Computed values

Q: What does rev-vdW-DF2 give for Ir(211) with adsorbed IrF4 (remark: some starts fell apart, so it may be short-lived)?
A: The shortest bond from adsorbate Ir to surface Ir is 2.33 angstrom, the shortest F–Ir bond length between adsorbate and surface is 2.21 angstrom and the d_max(Ir-F) within the adsorbate is 2.03 angstrom.